At the HSE06 level, VFeSb (No. 216) (at 2.5 GPa) shows a lowest ω_opt(Γ) (< 0 if imaginary) of 232.8 cm^-1.

According to MACE-MPA-0 (machine-learned potential), Ni₃S (No. 63) (remark: doubtful: it relaxed to a cell whose proportions differ from the given one's by over 8%) has a lowest ω_opt(Γ) (< 0 if imaginary) of 65.97 cm^-1.

At the MACE-MPA-0 (machine-learned potential) level, InGa₂SbAs₄ (No. 25) shows a lowest ω_opt(Γ) (< 0 if imaginary) of 23.40 cm^-1.

At the r²SCAN level, Ga7As4Sb3 (R3m) (at 2 GPa) shows a lowest ω_opt(Γ) (< 0 if imaginary) of 30.98 cm^-1.

At the r²SCAN level, InGa₃AsSb₃ (No. 156) shows a lowest ω_opt(Γ) (< 0 if imaginary) of 31.95 cm^-1.

At the LDA level, Mg6Al2N (Fm-3m) shows a lowest ω_opt(Γ) (< 0 if imaginary) of 113.3 cm^-1.

At the PBEsol level, Sr₂ZnO₂Br₂ (No. 12) (biaxial ε∥ = -0.5%, (100) plane) shows a lowest ω_opt(Γ) (< 0 if imaginary) of 61.63 cm^-1, a direction-averaged optical dielectric constant of 3.900 and a direction-averaged n(0) of 1.975.

At the HSE06+D3(BJ) level, BaBi₂O₄ (No. 12) (at 6 GPa) shows a lowest ω_opt(Γ) (< 0 if imaginary) of 44.73 cm^-1.

At the r²SCAN level, Sb₂AlP₂As (No. 164) shows a lowest ω_opt(Γ) (< 0 if imaginary) of -95.93 cm^-1.

According to PET-OMAD-S+D3(BJ) (machine-learned potential), RuIn₃ (No. 136) (biaxial ε∥ = -1%, (110) plane) has a lowest ω_opt(Γ) (< 0 if imaginary) of 46.13 cm^-1.

At the HSE06 level, CdCN₂ (No. 166) (+4.5% [0001]/[11-20] shear strain) shows a lowest ω_opt(Γ) (< 0 if imaginary) of 172.9 cm^-1.

According to r²SCAN, Ga₄P₂AsSb (No. 156) has a lowest ω_opt(Γ) (< 0 if imaginary) of 44.43 cm^-1.

According to MACE-MPA-0 (machine-learned potential), D022 VAl₃ (biaxial ε∥ = -0.5%, (110) plane) has a lowest ω_opt(Γ) (< 0 if imaginary) of 200.9 cm^-1.

According to BEEF-vdW, LaPtIn3 (I4mm) has a lowest ω_opt(Γ) (< 0 if imaginary) of 36.81 cm^-1.

According to vdW-DF-C09, BaSi₂ (No. 212) has a lowest ω_opt(Γ) (< 0 if imaginary) of 56.70 cm^-1.

At the PBEsol level, Ti₂W₂CN (No. 119) shows a lowest ω_opt(Γ) (< 0 if imaginary) of 118.7 cm^-1.

According to PBEsol, W₂MoGeC₄ (No. 156) has a lowest ω_opt(Γ) (< 0 if imaginary) of 45.73 cm^-1.

At the HSE06 level, Lu₂ZrRh (No. 123) shows a lowest ω_opt(Γ) (< 0 if imaginary) of 69.06 cm^-1.

At the PBEsol level, Zr₂NbAuN (No. 123) shows a lowest ω_opt(Γ) (< 0 if imaginary) of 87.05 cm^-1.

According to r²SCAN, Ta3NbW2 (P4/mmm) has a lowest ω_opt(Γ) (< 0 if imaginary) of 62.35 cm^-1.

At the PBEsol level, Co2AgAl (P3m1) (+1% uniaxial strain along [1-100]) shows a lowest ω_opt(Γ) (< 0 if imaginary) of 72.48 cm^-1.

According to PBEsol, LN-type ZnSnO₃ has a lowest ω_opt(Γ) (< 0 if imaginary) of 108.8 cm^-1, a direction-averaged lattice contribution to the thermal conductivity at 300 K of 7.483 W/mK, a basal-plane (⊥ c) lattice thermal conductivity at T = 300 K of 7.226 W/mK, a c-axis component of the lattice thermal conductivity tensor at 300 K of 7.997 W/mK and a lattice thermal conductivity (κxx + κyy + κzz)/3 at 300 K with one isotope per element of 7.569 W/mK.

At the MACE-MPA-0 (machine-learned potential) level, MoSi2-type Au₂Al (biaxial ε∥ = +0.5%, (001) plane) shows a lowest ω_opt(Γ) (< 0 if imaginary) of 85.40 cm^-1.

When unstrained CdS (P63mc) is measured, the refractive index is 2.32. When unstrained CdS (wurtzite, P63mc) is measured, the electronic permittivity is 5.4. At the r²SCAN level, greenockite (CdS) (-2% uniaxial strain parallel to [0001]) shows a lowest ω_opt(Γ) (< 0 if imaginary) of 41.92 cm^-1, a direction-averaged optical dielectric constant of 5.397 and a direction-averaged n(0) of 2.323.

At the PBEsol level, CdInGaTe₄ (No. 82) shows a lowest ω_opt(Γ) (< 0 if imaginary) of 46.85 cm^-1.

At the r²SCAN level, Sn₅GeSi₄C₂ (No. 8) (+2% biaxial strain in (001), no Poisson relaxation) shows a lowest ω_opt(Γ) (< 0 if imaginary) of 65.52 cm^-1.

At the HSE12 level, α-TiPd (biaxial ε∥ = -1.2%, (100) plane) shows a lowest ω_opt(Γ) (< 0 if imaginary) of 81.91 cm^-1.

According to LDA, GeBi₂Te₄ (No. 166) (at 1.5 GPa) has a lowest ω_opt(Γ) (< 0 if imaginary) of 36.92 cm^-1.

According to PBEsol, AuNiSn (P4/nmm) has a lowest ω_opt(Γ) (< 0 if imaginary) of 58.60 cm^-1, an e-ph resistivity at 300 K (I ∥ ab) of 15.28 micro-ohm cm, a phonon-limited electrical resistivity ρc at 300 K of 15.23 micro-ohm cm, a dimensionless electron–phonon coupling λel-ph of 0.407 and a mean free path of electrons at 300 K of 6.640 nm.

According to r2SCAN+rVV10, Ca3Bi2Se6 (R-3m) has a lowest ω_opt(Γ) (< 0 if imaginary) of 24.21 cm^-1.

Experimentally, unstrained YOF (tetragonal, P4/nmm) has a refractive index of 1.728 (at 589 nm, middle principal value). At the PBEsol level, tetragonal YOF (No. 129) (+4.5% [110]/[001] shear strain) shows a lowest ω_opt(Γ) (< 0 if imaginary) of 124.1 cm^-1, a direction-averaged optical dielectric constant of 3.452 and a direction-averaged n(0) of 1.858.

According to PET-OMat-S (machine-learned potential), Pd₄Si (No. 65) has a lowest ω_opt(Γ) (< 0 if imaginary) of 86.04 cm^-1.